DFT results

At the DD-r2SCAN level, a vacancy of N in beta-Si3N4 (space group P63/m) (on the N site with 3 Si neighbours at a mean 1.74 Å, net spin 0 μB at charge -1 and 1 μB at charge -2, in a metastable form at charge -2) (remark: such barriers missed their lab check, and real ones can be far lower) shows a Marcus electron-capture barrier, q = -1 of 0.06 eV.

According to GGA-PBEsol, the (11-20) 180° domain wall in wurtzite CuI (the armchair inversion boundary) (remark: not checked against measurements) has a polarisation change across the domain wall of 53.7 μC/cm².

According to r2SCAN+rVV10, a substrate-free HfO2 film 6 cation layers thick, cut parallel to the (110) plane of the tetragonal P42/nmc crystal (indexed on a 3.6 × 3.6 × 5.2 Å cell, with 2 × (O added as a peroxide) on each face per 26 Å² cell) (remark: not checked against measurements; the bare film was held to its symmetry) has a reaction energy per O added to the bare film as a peroxide from O2 (negative if favourable) of -0.218 eV and an IP − IP_bare (each from the bulk valence band edge and averaged over both faces) of 0.19 eV.

At the PBE0-D3(BJ)/SMD//B3LYP-D4 level, the aqueous cleavage of the Si-Si bond of Si(SiH3)(OH)F-SiH3 (a cluster model of silicon) by HF2⁻ (3 further explicit waters, etchant at 1 mol/L, associative path) (remark: this method missed its lab check) shows a ΔG‡ at 25 °C (maximum rise in G from the reactants or any prior minimum) of 55.3 kJ mol⁻¹ and a log₁₀(k_TST/s⁻¹) per bond (25 °C, [etchant] = 1 M) of 3.1.

According to transition-state theory on r2SCAN+rVV10, the reaction Mo(C6H6)2 → C12H11Mo* + H* (by C-H scission) at a full inhibitor layer of butanethiol (bound by BuSH → C4H9S* + ½ H2; 5.9 per nm²), less one molecule per cell, on bare Mo(110) slab (1.54 nm² cell, gas at 10 Pa) (remark: not checked against measurements; a spectator ligand has slipped on or left its metal; with estimated vibrations) has an Arrhenius Ea of the reaction from the adsorbed state at 250 °C of 2.83 eV, a log10 of the prefactor of the reaction from the adsorbed state in s⁻¹ at 250 °C of 11.8, a log10(k/s⁻¹) from the adsorbed state at 250 °C of -15.5 and a decadic logarithm of the reverse reaction rate constant, k in s⁻¹, at 250 °C of 2.7.

According to LDA on r2SCAN+rVV10 geometries, an orthorhombic (Pca2_1) Hf0.5Zr0.5O2(111) ferroelectric capacitor with Ru(0001) electrodes at zero bias (6 cation planes thick, ordered alloy, hcp Ru strained to fit the film, abrupt single-domain model, polarization counted from cubic fluorite, with 1/2 N added for each outermost cation at its top interface, polarized toward the top interface) (remark: not checked against measurements) has an E⊥ in the film (normal to the film plane, negative if opposing P) of 1.9 MV/cm.

According to ωB97M-V//ωB97X-D3(BJ), the gas-phase dissociative ionization e⁻ + LiCl → Li + Cl⁺ + 2 e⁻ (remark: not checked against measurements) has a thermodynamic threshold energy at 0 K of 17.82 eV.

According to r2SCAN+rVV10, the band of the bend of SiH bonded to Ge and two Si (2 modes per cell) at the reacting site after the step Si2H6(g) → Si2H5* + H* (at the two atoms of one dimer (bare Si and bare Ge)) on clean, 2×1-reconstructed (001) face of silicon (2.4 nm² cell) (remark: the product may have lower forms) has a lowest harmonic frequency in the band of 605 1/cm and a highest harmonic frequency in the band of 626 1/cm.

At the r2SCAN+rVV10 with HSE06 band edges level, Ti on In's site in In3AlAs4 (space group P-43m) (an ordered alloy, with the pure elements as reservoirs) (remark: not checked against measurements) shows a ΔHf (EF = E_VBM + Eg/2) of -0.05 eV and a stable charge state q at midgap EF of 1 e.

At the RPBE//rev-vdW-DF2 level, SiClI3* → SiI3* + Cl* on the Si-terminated NbSi2(10-12) surface (remark: the path may rise further; only an estimate, as no saddle converged) shows a transition-state energy referenced to the vapor-phase reactant of 0.48 eV.

At the r2SCAN+rVV10 level, a Mn adatom on W(110) (remark: this method missed its lab check on metal adatoms) shows an adsorption energy relative to the free atom (negative = bound) of -3.560 eV.

At the transition-state theory on rev-vdW-DF2//r2SCAN+rVV10 level, the reaction SiH3Me → SiCH5* + H* (SiH3Me = methylsilane) on dried a-SiO2 substrate with strained Si exposed at the surface and free OH at 1.4 groups/nm² (1.45 nm² cell, gas at 10 Pa) (remark: this method missed its lab check on sticking probabilities; one patch of a glass that a learned potential made; the slab has a lower form; with estimated vibrations) shows a log10(k/s⁻¹) from the adsorbed state at 250 °C of 7.5.

According to ωB97M-V//ωB97X-D3(BJ), the gas-phase dissociative ionization e⁻ + InCl2(dmae) → InCl2 + dmae⁺ (rearranged) + 2 e⁻ (dmae: 2-dimethylaminoethoxo) (remark: not checked against measurements) has a thermodynamic threshold energy at 0 K of 8.87 eV.

At the r²SCAN level, the (112) CTB in Ta (space group Im-3m, #229) (after sliding sideways from the ideal structure, under 2% tensile biaxial strain in the plane) (remark: not checked against measurements) shows a fault energy per unit area of 248 mJ/m².

According to HSE06 on r2SCAN geometries, a Ga atom (bonded to 4 O; 3.88 Å from the defect) at interstitial H (charge -1; as a hydroxyl; nearest metals Zn at 2.2 Å, Ga at 2.5 Å, Ga at 2.7 Å, In at 2.8 Å and Ga at 3.0 Å) in a-InGaZnO (In:Ga:Zn = 1:3:2) (remark: such values missed their lab check; a learned potential made the glass; it may ionize in a larger cell; metals trap two of the electrons, and in HSE06 such forms are almost never as stable as charge +1; includes a lasting rearrangement of the glass) has a C_Q(⁷¹Ga) of -15.8 MHz.

According to CCSD(T)//ωB97X-D3(BJ), the gas-phase dissociative ionization e⁻ + Ir(OMe)3 → Ir(OMe)2⁺ + OCH3 + 2 e⁻ (remark: not checked against measurements) has a thermodynamic threshold energy at 0 K of 10.08 eV.